Relaxed structures from a DFT study of the reaction O-H* + SiH3(NiPr2) → O-SiH3* + HNiPr2 (first ligand exchange) on hydroxylated monoclinic HfO2(-111), with 2.3 terminal OH, 2.3 bridging OH and 2.3 H2O per nm²

They can include metastable forms and reference structures, such as a clean host or a free molecule. Learned potentials proposed many of the starting structures, and made any amorphous part.

A slab (C6H41Hf36NO84Si), relaxed in r2SCAN+rVV10 with the first 54 atoms held:
169
Lattice="11.8704 0 0 -4.9449 11.0328 0 0 0 30" pbc="T T F"
H 5.781 0.335 6.001
H 0.175 4.016 6.002
H 6.436 7.677 6
H 2.74 1.61 6.149
H 3.403 8.965 6.148
O 3.085 2.509 6.249
H 2.27 3.106 6.204
H 9.008 5.277 6.155
H 8.532 6.772 6.205
O 3.746 9.864 6.249
H 2.931 10.46 6.204
O -2.521 6.178 6.25
O 6.57 0.337 6.549
O 7.226 7.679 6.548
O 0.965 4.016 6.55
H 7.351 2.435 6.778
H 1.745 6.111 6.779
H -3.86 9.795 6.774
O 7.866 3.129 7.224
O 2.26 6.805 7.224
O -3.345 10.486 7.223
O 10.631 0.476 7.784
O 5.025 4.154 7.785
O -0.58 7.831 7.784
O 4.208 0.469 7.934
O -1.397 4.146 7.936
O 4.867 7.824 7.936
Hf 9.511 2.274 8.338
Hf 3.906 5.952 8.338
Hf -1.699 9.63 8.337
Hf 3.778 2.548 8.42
Hf -1.828 6.225 8.42
Hf 4.438 9.903 8.42
O 8.237 0.675 8.486
O 2.632 4.353 8.487
O -2.974 8.031 8.483
Hf 6.253 0.118 8.598
O 1.75 1.951 8.561
Hf 0.649 3.796 8.598
O 8.016 5.628 8.565
Hf 6.913 7.473 8.598
O 2.41 9.307 8.561
Hf 0.501 0.396 8.899
Hf 6.766 4.074 8.9
Hf 1.161 7.751 8.899
O 5.815 2.093 9.198
O 0.21 5.771 9.199
O 6.476 9.449 9.198
O -0.583 2.231 9.48
O 5.682 5.909 9.48
O 0.077 9.586 9.479
O 8.479 3.11 9.806
O 2.873 6.789 9.806
O -2.731 10.466 9.805
O 3.737 2.846 10.464
O -1.866 6.523 10.459
O 4.397 10.201 10.46
O 6.618 0.162 10.841
O 1.015 3.838 10.841
O 7.278 7.517 10.839
O 0.205 0.292 11.021
O 6.469 3.968 11.022
O 0.866 7.647 11.022
Hf 5.458 1.997 11.367
Hf -0.142 5.67 11.36
Hf 6.12 9.349 11.36
O 4.206 0.414 11.61
Hf -0.264 2.292 11.618
O -1.399 4.091 11.61
Hf 5.999 5.969 11.617
O 4.866 7.77 11.611
Hf 0.396 9.647 11.618
O 9.645 1.683 11.808
Hf 8.509 3.483 11.81
O 4.039 5.361 11.808
Hf 2.904 7.161 11.812
O -1.565 9.039 11.81
Hf -2.701 10.841 11.808
Hf 8.392 0.102 12.039
Hf 2.791 3.778 12.048
Hf -2.816 7.455 12.035
O 1.771 1.804 12.4
O 8.036 5.481 12.394
O 2.431 9.158 12.4
O 7.231 1.937 12.577
O 1.628 5.614 12.577
O -3.98 9.293 12.574
O -1.089 6.606 12.938
O 5.177 10.29 12.941
O 4.517 2.932 12.953
O -0.253 2.632 13.633
O 6.005 6.305 13.63
O 0.409 9.993 13.631
O 8.832 3.535 13.942
O 3.228 7.218 13.948
O -2.382 10.892 13.938
O 2.429 3.674 14.198
O -3.17 7.353 14.18
O 3.093 11.03 14.187
Hf 1.481 1.698 14.527
Hf 7.745 5.376 14.519
Hf 2.138 9.055 14.528
Hf 7.592 1.961 14.807
Hf 1.989 5.642 14.806
Hf -3.617 9.319 14.79
O 0.24 0.135 14.891
O 5.607 1.411 14.904
O 6.51 3.813 14.905
O 0.001 5.089 14.898
O 0.894 7.495 14.871
O 6.261 8.77 14.888
Hf 4.476 3.23 15
Hf -1.137 6.9 14.971
Hf 5.128 10.578 14.973
Hf -1.274 3.498 15.097
Hf 4.995 7.175 15.106
Hf -0.615 10.856 15.096
O 9.637 1.62 15.493
O 4.032 5.291 15.484
O -1.583 8.979 15.486
O 3.216 1.614 15.629
O 9.489 5.301 15.631
O 3.882 8.984 15.636
O 0.384 2.658 16.201
O 6.705 6.378 16.152
O 1.044 10.014 16.197
H 7.212 7.123 16.531
H 0.898 3.366 16.631
H 1.56 10.728 16.618
O 7.267 1.617 16.848
O -3.962 8.981 16.841
O 1.642 5.391 16.851
H 5.93 2.522 17.2
O 5.097 3.085 17.176
H 0.348 6.313 17.197
O -0.46 6.922 17.161
H 6.624 9.957 17.194
O 5.823 10.568 17.172
H 11.134 0.426 17.269
H -0.099 7.815 17.253
H 8.071 1.624 17.375
H 2.408 5.378 17.432
H -3.159 8.977 17.371
H 5.31 3.906 17.669
H 7.747 4.473 17.741
H 4.369 6.342 17.669
H 4.882 7.975 18.196
H 6.713 6.445 18.506
C 4.663 6.957 18.527
C 8.054 4.415 18.787
H 8.825 3.647 18.882
H 8.516 5.368 19.055
H 3.059 4.521 19.176
C 5.885 6.35 19.208
H 3.801 7.025 19.2
H 6.574 3.041 19.437
N 5.683 4.899 19.42
C 6.883 4.061 19.696
Si 4.192 4.337 20.118
H 6.268 8.211 20.23
H 4.366 2.893 20.391
C 6.231 7.145 20.468
H 7.202 6.863 20.872
C 7.316 4.024 21.163
H 5.48 6.997 21.247
H 8.074 3.249 21.304
H 3.807 5.024 21.383
H 7.747 4.971 21.487
H 6.477 3.789 21.821

A slab (C6H41Hf36NO84Si), relaxed in r2SCAN+rVV10 with the first 54 atoms held:
169
Lattice="11.8704 0 0 -4.9449 11.0328 0 0 0 30" pbc="T T F"
H 5.781 0.335 6.001
H 0.175 4.016 6.002
H 6.436 7.677 6
H 2.74 1.61 6.149
H 3.403 8.965 6.148
O 3.085 2.509 6.249
H 2.27 3.106 6.204
H 9.008 5.277 6.155
H 8.532 6.772 6.205
O 3.746 9.864 6.249
H 2.931 10.46 6.204
O -2.521 6.178 6.25
O 6.57 0.337 6.549
O 7.226 7.679 6.548
O 0.965 4.016 6.55
H 7.351 2.435 6.778
H 1.745 6.111 6.779
H -3.86 9.795 6.774
O 7.866 3.129 7.224
O 2.26 6.805 7.224
O -3.345 10.486 7.223
O 10.631 0.476 7.784
O 5.025 4.154 7.785
O -0.58 7.831 7.784
O 4.208 0.469 7.934
O -1.397 4.146 7.936
O 4.867 7.824 7.936
Hf 9.511 2.274 8.338
Hf 3.906 5.952 8.338
Hf -1.699 9.63 8.337
Hf 3.778 2.548 8.42
Hf -1.828 6.225 8.42
Hf 4.438 9.903 8.42
O 8.237 0.675 8.486
O 2.632 4.353 8.487
O -2.974 8.031 8.483
Hf 6.253 0.118 8.598
O 1.75 1.951 8.561
Hf 0.649 3.796 8.598
O 8.016 5.628 8.565
Hf 6.913 7.473 8.598
O 2.41 9.307 8.561
Hf 0.501 0.396 8.899
Hf 6.766 4.074 8.9
Hf 1.161 7.751 8.899
O 5.815 2.093 9.198
O 0.21 5.771 9.199
O 6.476 9.449 9.198
O -0.583 2.231 9.48
O 5.682 5.909 9.48
O 0.077 9.586 9.479
O 8.479 3.11 9.806
O 2.873 6.789 9.806
O -2.731 10.466 9.805
O 3.742 2.859 10.455
O -1.863 6.538 10.46
O 4.406 10.215 10.457
O 6.622 0.16 10.839
O 1.016 3.846 10.836
O 7.282 7.523 10.841
O 0.203 0.292 11.024
O 6.469 3.975 11.023
O 0.864 7.65 11.022
Hf 5.463 1.995 11.354
Hf -0.142 5.674 11.356
Hf 6.123 9.348 11.358
O 4.204 0.415 11.583
Hf -0.263 2.296 11.617
O -1.405 4.093 11.575
Hf 6 5.98 11.63
O 4.863 7.764 11.57
Hf 0.393 9.651 11.621
O 9.656 1.679 11.845
Hf 8.51 3.492 11.806
O 4.05 5.364 11.842
Hf 2.908 7.167 11.814
O -1.563 9.042 11.826
Hf -2.701 10.848 11.805
Hf 8.395 0.096 12.037
Hf 2.785 3.783 12.035
Hf -2.818 7.46 12.044
O 1.775 1.814 12.385
O 8.03 5.491 12.389
O 2.427 9.162 12.394
O 7.236 1.941 12.564
O 1.631 5.624 12.574
O -3.977 9.297 12.577
O 4.503 2.909 12.93
O -1.098 6.584 12.944
O 5.142 10.204 12.951
O -0.217 2.723 13.613
O 0.419 10.026 13.633
O 6.047 6.409 13.653
O 8.849 3.568 13.93
O -2.352 10.917 13.931
O 3.261 7.24 13.953
O 8.043 0.017 14.185
O 2.435 3.688 14.184
O -3.167 7.372 14.199
Hf 1.484 1.71 14.512
Hf 7.762 5.391 14.518
Hf 2.152 9.07 14.517
O 0.184 0.178 14.634
Hf 7.596 1.983 14.78
O 6.501 3.815 14.788
Hf 2.013 5.66 14.8
O 0.91 7.507 14.836
Hf -3.592 9.372 14.784
O 5.617 1.413 14.921
Hf 4.472 3.231 14.953
O 0.027 5.104 14.951
Hf -1.118 6.912 14.969
Hf 5.144 10.609 14.973
Hf -1.263 3.526 15.084
O 6.334 8.801 15.121
Hf -0.613 10.867 15.109
Hf 5.013 7.202 15.156
O 9.636 1.653 15.463
O 4.044 5.305 15.463
O -1.548 8.947 15.453
O 3.229 1.647 15.62
O -2.379 5.314 15.648
O 3.888 9.013 15.623
O 0.365 2.621 16.197
O 6.655 6.208 16.172
O 1.045 10.005 16.21
H 1.566 10.704 16.641
H 0.895 3.29 16.659
O -3.597 10.075 16.74
O 7.284 1.77 16.845
O 1.716 5.468 16.861
O 5.176 3.273 17.128
H 6.995 6.421 17.058
H 6.852 10.515 17.112
O 5.889 10.857 17.114
H 10.936 0.787 17.153
H 5.995 2.676 17.164
H 5.519 4.179 17.158
H 0.421 6.365 17.191
O -0.404 6.952 17.159
H -0.067 7.857 17.232
H -2.94 9.7 17.328
H 8.083 1.787 17.379
H 2.522 5.444 17.385
H 4.866 7.702 17.564
H -2.834 7.562 17.971
H 7.53 4.199 18.101
H 8.912 5.255 18.373
H 4.392 5.528 18.495
H 6.936 8.684 18.65
Si 5.009 6.841 18.781
C 8.146 4.663 18.875
C -2.996 7.885 19
N 6.696 6.675 19.113
H -2.53 8.864 19.141
C 7.394 7.97 19.346
H 8.638 3.86 19.431
H -2.462 7.191 19.651
H 5.624 4.096 19.798
C 7.287 5.506 19.815
H 4.207 7.526 19.832
C 6.248 4.634 20.514
H 7.937 5.911 20.597
C 7.194 8.5 20.766
H -4.215 9.485 20.867
H 6.135 8.598 21.009
H 6.753 3.888 21.129
H 5.604 5.227 21.168
H 7.657 7.842 21.505

A slab (C6H41Hf36NO84Si), relaxed in r2SCAN+rVV10 with the first 54 atoms held:
169
Lattice="11.8704 0 0 -4.9449 11.0328 0 0 0 30" pbc="T T F"
H 5.781 0.335 6.001
H 0.175 4.016 6.002
H 6.436 7.677 6
H 2.74 1.61 6.149
H 3.403 8.965 6.148
O 3.085 2.509 6.249
H 2.27 3.106 6.204
H 9.008 5.277 6.155
H 8.532 6.772 6.205
O 3.746 9.864 6.249
H 2.931 10.46 6.204
O -2.521 6.178 6.25
O 6.57 0.337 6.549
O 7.226 7.679 6.548
O 0.965 4.016 6.55
H 7.351 2.435 6.778
H 1.745 6.111 6.779
H -3.86 9.795 6.774
O 7.866 3.129 7.224
O 2.26 6.805 7.224
O -3.345 10.486 7.223
O 10.631 0.476 7.784
O 5.025 4.154 7.785
O -0.58 7.831 7.784
O 4.208 0.469 7.934
O -1.397 4.146 7.936
O 4.867 7.824 7.936
Hf 9.511 2.274 8.338
Hf 3.906 5.952 8.338
Hf -1.699 9.63 8.337
Hf 3.778 2.548 8.42
Hf -1.828 6.225 8.42
Hf 4.438 9.903 8.42
O 8.237 0.675 8.486
O 2.632 4.353 8.487
O -2.974 8.031 8.483
Hf 6.253 0.118 8.598
O 1.75 1.951 8.561
Hf 0.649 3.796 8.598
O 8.016 5.628 8.565
Hf 6.913 7.473 8.598
O 2.41 9.307 8.561
Hf 0.501 0.396 8.899
Hf 6.766 4.074 8.9
Hf 1.161 7.751 8.899
O 5.815 2.093 9.198
O 0.21 5.771 9.199
O 6.476 9.449 9.198
O -0.583 2.231 9.48
O 5.682 5.909 9.48
O 0.077 9.586 9.479
O 8.479 3.11 9.806
O 2.873 6.789 9.806
O -2.731 10.466 9.805
O 3.737 2.845 10.463
O -1.867 6.519 10.461
O 4.396 10.196 10.461
O 6.618 0.16 10.842
O 1.013 3.84 10.842
O 7.277 7.517 10.84
O 0.205 0.29 11.021
O 6.469 3.969 11.021
O 0.866 7.647 11.022
Hf 5.459 1.996 11.366
Hf -0.143 5.671 11.363
Hf 6.12 9.348 11.359
O 4.208 0.413 11.614
Hf -0.264 2.289 11.615
O -1.398 4.091 11.618
Hf 5.999 5.968 11.618
O 4.865 7.77 11.617
Hf 0.397 9.646 11.62
O 9.643 1.681 11.804
Hf 8.509 3.482 11.808
O 4.038 5.362 11.808
Hf 2.903 7.163 11.813
O -1.566 9.038 11.805
Hf -2.699 10.84 11.809
Hf 8.391 0.099 12.041
Hf 2.791 3.777 12.046
Hf -2.815 7.455 12.038
O 1.773 1.803 12.396
O 8.034 5.48 12.394
O 2.428 9.157 12.408
O 7.232 1.938 12.576
O 1.628 5.616 12.578
O -3.979 9.291 12.575
O 4.518 2.936 12.949
O -1.083 6.617 12.943
O 5.18 10.291 12.94
O -0.255 2.608 13.628
O 6.001 6.3 13.632
O 0.4 9.975 13.636
O 8.83 3.538 13.941
O -2.383 10.895 13.937
O 3.211 7.215 13.955
O 2.428 3.668 14.194
O -3.172 7.345 14.182
O 3.092 11.028 14.186
Hf 1.483 1.691 14.525
Hf 7.743 5.377 14.521
Hf 2.129 9.055 14.547
Hf 7.59 1.963 14.803
Hf 1.982 5.635 14.805
Hf -3.617 9.316 14.788
O 0.242 0.13 14.898
O 5.605 1.415 14.894
O 6.507 3.815 14.903
O -0.006 5.075 14.857
O 0.891 7.486 14.945
O 6.26 8.765 14.889
Hf 4.474 3.227 14.997
Hf -1.125 6.914 14.979
Hf 5.128 10.575 14.972
Hf -1.272 3.49 15.08
Hf 4.989 7.173 15.104
Hf -0.612 10.851 15.106
O 9.634 1.616 15.489
O 4.023 5.29 15.485
O -1.588 8.975 15.468
O 3.217 1.612 15.632
O 3.883 8.984 15.635
O 9.48 5.295 15.654
O 0.381 2.662 16.198
O 6.697 6.377 16.158
O 1.067 10.054 16.179
H 7.201 7.13 16.527
H 0.902 3.376 16.611
H 1.576 10.77 16.604
O 7.269 1.641 16.848
O 1.622 5.319 16.845
O -3.953 8.97 16.84
H 5.93 2.539 17.202
O 5.095 3.097 17.176
H 0.323 6.176 17.194
O -0.571 6.66 17.188
H 6.625 9.949 17.195
O 5.825 10.562 17.174
H 11.142 0.419 17.267
H 8.075 1.632 17.371
H 2.382 5.333 17.433
H -3.142 8.983 17.359
H -1.212 6.025 17.529
H 5.307 3.926 17.654
H 4.343 6.351 17.663
H 7.77 4.558 17.782
H 4.823 7.992 18.196
H 6.675 6.492 18.521
C 4.618 6.969 18.525
C 8.055 4.494 18.834
H 8.839 3.74 18.939
H 8.483 5.456 19.13
H 3.047 4.51 19.156
C 5.843 6.381 19.217
H 3.748 7.023 19.187
H 6.591 3.084 19.436
N 5.664 4.926 19.424
C 6.873 4.107 19.715
Si 4.175 4.337 20.105
H 6.191 8.245 20.245
H 4.368 2.894 20.371
C 6.164 7.178 20.482
H 7.134 6.909 20.897
C 7.278 4.062 21.19
H 8.054 3.307 21.337
H 5.406 7.02 21.252
H 3.77 5.01 21.371
H 7.672 5.017 21.536
H 6.432 3.793 21.826

A slab (C6H41Hf36NO84Si), relaxed in r2SCAN+rVV10 with the first 54 atoms held:
169
Lattice="11.8704 0 0 -4.9449 11.0328 0 0 0 30" pbc="T T F"
H 5.781 0.335 6.001
H 0.175 4.016 6.002
H 6.436 7.677 6
H 2.74 1.61 6.149
H 3.403 8.965 6.148
O 3.085 2.509 6.249
H 2.27 3.106 6.204
H 9.008 5.277 6.155
O -2.521 6.178 6.25
H 8.532 6.772 6.204
O 3.746 9.864 6.249
H 2.93 10.46 6.204
O 6.57 0.337 6.549
O 7.226 7.679 6.548
O 0.964 4.016 6.55
H 7.351 2.435 6.778
H 1.745 6.111 6.779
H -3.86 9.795 6.774
O 7.866 3.129 7.224
O 2.26 6.805 7.224
O -3.345 10.486 7.223
O 10.631 0.476 7.784
O 5.026 4.154 7.785
O -0.58 7.831 7.784
O 4.208 0.469 7.934
O -1.398 4.146 7.936
O 4.867 7.824 7.936
Hf 9.511 2.274 8.338
Hf 3.906 5.952 8.338
Hf -1.699 9.63 8.337
Hf 3.778 2.548 8.42
Hf -1.828 6.225 8.42
Hf 4.438 9.903 8.42
O 8.237 0.675 8.486
O 2.632 4.353 8.487
O -2.974 8.031 8.483
Hf 6.253 0.118 8.598
O 1.75 1.951 8.561
Hf 0.649 3.796 8.598
O 8.016 5.628 8.565
Hf 6.913 7.473 8.598
O 2.41 9.307 8.561
Hf 0.501 0.396 8.9
Hf 6.766 4.074 8.9
Hf 1.161 7.751 8.899
O 5.815 2.093 9.198
O 0.21 5.771 9.199
O 6.476 9.449 9.198
O -0.583 2.231 9.48
O 5.682 5.909 9.48
O 0.077 9.586 9.479
O 8.479 3.11 9.806
O 2.873 6.789 9.806
O -2.731 10.466 9.805
O 3.74 2.849 10.46
O -1.866 6.526 10.459
O 4.399 10.203 10.459
O 6.619 0.163 10.839
O 1.013 3.839 10.841
O 7.28 7.516 10.839
O 0.205 0.295 11.024
O 6.471 3.969 11.022
O 0.863 7.647 11.021
Hf 5.462 1.995 11.359
Hf -0.143 5.671 11.359
Hf 6.123 9.349 11.359
O 4.205 0.415 11.6
Hf -0.267 2.297 11.634
O -1.4 4.091 11.605
Hf 6.002 5.969 11.617
O 4.867 7.768 11.603
Hf 0.395 9.647 11.616
O 9.646 1.683 11.819
Hf 8.513 3.485 11.813
O 4.042 5.36 11.815
Hf 2.905 7.161 11.808
O -1.564 9.039 11.815
Hf -2.702 10.843 11.807
Hf 8.393 0.1 12.038
Hf 2.787 3.779 12.039
Hf -2.817 7.457 12.038
O 1.77 1.809 12.395
O 8.039 5.48 12.398
O 2.432 9.157 12.391
O 7.235 1.94 12.575
O 1.626 5.614 12.572
O -3.978 9.296 12.572
O 4.513 2.921 12.942
O -1.092 6.597 12.941
O 5.174 10.279 12.938
O 6.022 6.321 13.628
O 0.415 10.006 13.626
O -0.252 2.649 13.652
O 3.232 7.217 13.938
O -2.376 10.901 13.937
O 8.846 3.549 13.961
O 2.436 3.681 14.19
O -3.172 7.36 14.181
O 3.082 11.022 14.182
Hf 1.48 1.703 14.519
Hf 7.749 5.381 14.525
Hf 2.144 9.054 14.515
Hf 7.604 1.962 14.796
Hf 1.993 5.648 14.798
O 0.894 7.498 14.833
Hf -3.614 9.325 14.799
O 0.243 0.138 14.886
O 5.616 1.413 14.915
O 6.506 3.817 14.858
O 0.005 5.094 14.947
O 6.273 8.762 14.9
Hf 4.477 3.225 14.973
Hf -1.134 6.911 14.969
Hf 5.132 10.575 14.969
Hf 4.996 7.178 15.094
Hf -0.612 10.861 15.091
Hf -1.279 3.506 15.155
O 9.647 1.584 15.444
O 4.042 5.296 15.475
O -1.575 8.986 15.477
O 3.227 1.626 15.636
O -2.385 5.335 15.637
O 3.879 8.974 15.631
O 0.449 2.666 16.189
O 6.65 6.332 16.201
O 1.037 9.995 16.201
H 0.964 3.387 16.589
H 7.169 7.038 16.628
H 1.558 10.69 16.64
O 7.29 1.729 16.847
O -3.945 9.036 16.848
O 1.711 5.467 16.858
O -0.41 7.031 17.148
H 5.987 2.656 17.194
O 5.175 3.256 17.162
H 5.531 4.153 17.242
H 0.403 6.442 17.198
H -0.064 7.937 17.173
H 6.619 9.937 17.188
O 5.791 10.52 17.159
H 9.903 3.268 17.337
H 11.053 0.38 17.354
H 8.091 1.739 17.378
H 2.527 5.473 17.366
H -3.152 9.049 17.392
H 1.069 0.922 17.893
H -0.332 4.699 18.348
Si -1.365 3.698 18.659
H 9.385 0.503 18.87
H 1.206 3.085 18.912
H 2.393 0.885 19.048
C 1.307 0.965 18.956
H 9.34 4.286 19.364
H 0.864 0.102 19.462
H 8.502 1.9 19.543
N -0.645 2.423 19.541
C 0.827 2.285 19.557
C 9.168 1.063 19.78
H 8.616 0.407 20.455
C 10.444 1.566 20.451
H 11.066 0.693 20.678
C 1.429 2.504 20.943
H 2.518 2.493 20.876
H 1.119 3.464 21.358
H 1.135 1.714 21.638
H 9.434 3.117 21.575
C 10.092 2.266 21.766
H -0.892 2.631 22.28
H 9.565 1.58 22.434

A slab (H26Hf36O84Si), relaxed in r2SCAN+rVV10 with the first 54 atoms held:
147
Lattice="11.8704 0 0 -4.9449 11.0328 0 0 0 30" pbc="T T F"
H 5.781 0.335 6.001
H 0.175 4.016 6.002
H 6.436 7.677 6
H 2.74 1.61 6.149
H 3.403 8.965 6.148
O 3.085 2.509 6.249
H 2.27 3.106 6.204
H 9.008 5.277 6.155
H 8.532 6.772 6.204
O 3.746 9.864 6.249
H 2.931 10.46 6.204
O -2.521 6.178 6.25
O 6.57 0.337 6.549
O 7.226 7.679 6.548
O 0.965 4.016 6.55
H 7.351 2.435 6.778
H 1.745 6.111 6.779
H -3.86 9.795 6.774
O 7.866 3.129 7.224
O 2.26 6.805 7.224
O -3.345 10.486 7.223
O 10.631 0.476 7.784
O 5.025 4.154 7.785
O -0.58 7.831 7.784
O 4.208 0.469 7.934
O -1.397 4.146 7.936
O 4.867 7.824 7.936
Hf 9.511 2.274 8.338
Hf 3.906 5.952 8.338
Hf -1.699 9.63 8.337
Hf 3.778 2.548 8.42
Hf -1.828 6.225 8.42
Hf 4.438 9.903 8.42
O 8.237 0.675 8.486
O 2.632 4.353 8.487
O -2.974 8.031 8.483
Hf 6.253 0.118 8.598
O 1.75 1.951 8.561
Hf 0.649 3.796 8.598
O 8.016 5.628 8.565
Hf 6.913 7.473 8.598
O 2.41 9.307 8.561
Hf 0.501 0.396 8.899
Hf 6.766 4.074 8.9
Hf 1.161 7.751 8.899
O 5.815 2.093 9.198
O 0.21 5.771 9.199
O 6.476 9.449 9.198
O -0.583 2.231 9.48
O 5.682 5.909 9.48
O 0.077 9.586 9.479
O 8.479 3.11 9.806
O 2.873 6.789 9.806
O -2.731 10.466 9.805
O 3.737 2.852 10.461
O -1.86 6.534 10.459
O 4.401 10.206 10.458
O 6.619 0.165 10.835
O 1.019 3.846 10.842
O 7.279 7.517 10.842
O 0.205 0.295 11.021
O 6.467 3.972 11.023
O 0.864 7.645 11.024
Hf 5.461 1.995 11.356
Hf -0.141 5.67 11.358
Hf 6.122 9.351 11.361
O 4.2 0.413 11.588
Hf -0.265 2.298 11.617
O -1.4 4.089 11.575
Hf 5.997 5.972 11.632
O 4.865 7.77 11.603
Hf 0.396 9.649 11.614
O 9.652 1.688 11.824
Hf 8.51 3.492 11.809
O 4.036 5.361 11.82
Hf 2.907 7.165 11.811
O -1.558 9.031 11.834
Hf -2.701 10.842 11.807
Hf 8.394 0.108 12.034
Hf 2.787 3.777 12.048
Hf -2.819 7.45 12.039
O 1.764 1.805 12.397
O 8.034 5.487 12.39
O 2.435 9.165 12.385
O 7.234 1.945 12.567
O 1.628 5.619 12.591
O -3.978 9.295 12.571
O 4.507 2.914 12.941
O 5.176 10.286 12.939
O -1.11 6.54 12.953
O -0.231 2.7 13.633
O 6.013 6.313 13.646
O 0.425 10.046 13.613
O 8.851 3.557 13.935
O -2.386 10.906 13.936
O 3.251 7.239 13.953
O 8.04 0.011 14.173
O 2.419 3.681 14.202
O -3.165 7.36 14.186
Hf 1.483 1.703 14.527
Hf 7.752 5.381 14.521
Hf 2.14 9.074 14.505
O 0.864 7.524 14.71
Hf 7.606 1.975 14.792
Hf 2.011 5.679 14.787
Hf -3.622 9.324 14.794
O 0.23 0.138 14.885
O 5.621 1.409 14.915
O 6.517 3.812 14.864
O 6.265 8.759 14.886
Hf 4.482 3.221 14.972
Hf -1.126 6.92 14.973
Hf 5.14 10.607 14.97
Hf -1.26 3.51 15.117
O 0.067 5.115 15.097
Hf 5 7.19 15.14
Hf -0.614 10.869 15.083
O 4.052 5.249 15.43
O 9.644 1.64 15.453
O -1.579 8.995 15.465
O 3.219 1.625 15.632
O -2.366 5.308 15.628
O 3.869 9.022 15.629
O 0.383 2.605 16.188
O 6.697 6.327 16.185
O 1.027 9.991 16.194
H 7.209 7.02 16.637
H 1.545 10.694 16.627
O 7.301 1.667 16.84
H 0.906 3.153 16.781
O -3.946 9.053 16.845
O 1.978 6.119 16.853
O -0.42 7.149 17.13
H 5.992 2.574 17.18
O 5.167 3.156 17.153
H 0.484 6.718 17.157
H -0.232 8.1 17.163
H 6.612 9.906 17.189
O 5.715 10.379 17.175
H 4.355 7.109 17.344
H 8.101 1.687 17.372
H 5.476 4.049 17.357
H -3.161 9.091 17.398
H 5.087 9.751 17.551
Si 3.182 6.33 17.906
H 3.762 5.081 18.451
H 2.719 7.188 19.029

A slab (H26Hf36O84Si), relaxed in r2SCAN+rVV10 with the first 54 atoms held:
147
Lattice="11.8704 0 0 -4.9449 11.0328 0 0 0 30" pbc="T T F"
H 5.781 0.335 6.001
H 0.175 4.016 6.002
H 6.436 7.677 6
H 2.74 1.61 6.149
H 3.403 8.965 6.148
O 3.085 2.509 6.249
H 2.27 3.106 6.204
H 9.008 5.277 6.155
H 8.532 6.772 6.204
O 3.746 9.864 6.249
H 2.931 10.46 6.204
O -2.521 6.178 6.25
O 6.57 0.337 6.549
O 7.226 7.679 6.548
O 0.965 4.016 6.55
H 7.351 2.435 6.778
H 1.745 6.111 6.779
H -3.86 9.795 6.774
O 7.866 3.129 7.224
O 2.26 6.805 7.224
O -3.345 10.486 7.223
O 10.631 0.476 7.784
O 5.025 4.154 7.785
O -0.58 7.831 7.784
O 4.208 0.469 7.934
O -1.397 4.146 7.936
O 4.867 7.824 7.936
Hf 9.511 2.274 8.338
Hf 3.906 5.952 8.338
Hf -1.699 9.63 8.337
Hf 3.778 2.548 8.42
Hf -1.828 6.225 8.42
Hf 4.438 9.903 8.42
O 8.237 0.675 8.486
O 2.632 4.353 8.487
O -2.974 8.031 8.483
Hf 6.253 0.118 8.598
O 1.75 1.951 8.561
Hf 0.649 3.796 8.598
O 8.016 5.628 8.565
Hf 6.913 7.473 8.598
O 2.41 9.307 8.561
Hf 0.501 0.396 8.899
Hf 6.766 4.074 8.9
Hf 1.161 7.751 8.899
O 5.815 2.093 9.198
O 0.21 5.771 9.199
O 6.476 9.449 9.198
O -0.583 2.231 9.48
O 5.682 5.909 9.48
O 0.077 9.586 9.479
O 8.479 3.11 9.806
O 2.873 6.789 9.806
O -2.731 10.466 9.805
O 3.738 2.854 10.462
O -1.86 6.533 10.461
O 4.402 10.209 10.455
O 6.618 0.167 10.835
O 1.018 3.846 10.841
O 7.281 7.515 10.843
O 0.205 0.295 11.02
O 6.468 3.974 11.023
O 0.864 7.643 11.025
Hf 5.46 1.996 11.359
Hf -0.141 5.67 11.358
Hf 6.123 9.35 11.358
O 4.202 0.414 11.59
Hf -0.266 2.298 11.617
O -1.402 4.089 11.576
Hf 5.997 5.975 11.638
O 4.866 7.769 11.598
Hf 0.397 9.647 11.611
O 9.653 1.689 11.83
Hf 8.508 3.495 11.809
O 4.038 5.362 11.82
Hf 2.909 7.165 11.812
O -1.558 9.03 11.832
Hf -2.701 10.84 11.805
Hf 8.394 0.107 12.029
Hf 2.787 3.779 12.049
Hf -2.819 7.448 12.042
O 1.767 1.806 12.391
O 8.03 5.486 12.4
O 2.438 9.165 12.38
O 7.233 1.948 12.568
O 1.629 5.616 12.59
O -3.976 9.295 12.568
O 4.508 2.923 12.946
O 5.17 10.275 12.931
O -1.108 6.537 12.956
O -0.225 2.714 13.63
O 0.428 10.029 13.609
O 6.011 6.323 13.654
O 8.838 3.554 13.94
O -2.37 10.915 13.933
O 3.252 7.242 13.952
O 8.043 0.011 14.169
O 2.415 3.674 14.208
O -3.166 7.366 14.188
Hf 1.491 1.704 14.513
Hf 7.742 5.39 14.537
Hf 2.144 9.067 14.502
O 0.867 7.516 14.712
O 0.228 0.152 14.8
Hf 7.599 1.971 14.791
Hf 2.014 5.678 14.787
Hf -3.616 9.333 14.791
O 5.617 1.4 14.871
O 6.514 3.807 14.92
O 6.268 8.782 14.925
Hf 4.493 3.233 14.978
Hf -1.123 6.919 14.976
Hf 5.128 10.594 14.96
Hf -1.272 3.513 15.104
O 0.07 5.1 15.11
Hf -0.605 10.864 15.073
Hf 4.999 7.198 15.166
O 4.05 5.251 15.403
O 9.64 1.646 15.47
O -1.57 8.989 15.456
O -2.367 5.312 15.624
O 3.878 9.023 15.616
O 3.212 1.623 15.663
O 0.346 2.558 16.221
O 6.715 6.36 16.172
O 1.03 9.991 16.189
H 1.563 10.686 16.621
H 0.869 3.174 16.746
H 7.215 7.035 16.659
O 7.272 1.616 16.833
O -3.915 9.16 16.847
O 1.982 6.092 16.851
O -0.405 7.144 17.129
O 5.837 10.681 17.131
H 11.138 0.548 17.181
H 5.99 2.487 17.176
O 5.112 2.999 17.168
H 0.495 6.702 17.155
H -0.204 8.092 17.162
H 6.645 10.08 17.19
H 4.359 7.077 17.328
H 8.06 1.638 17.383
H -3.121 9.152 17.388
H 4.474 2.439 17.622
Si 3.201 6.284 17.898
H 3.773 5.021 18.412
H 2.744 7.129 19.032
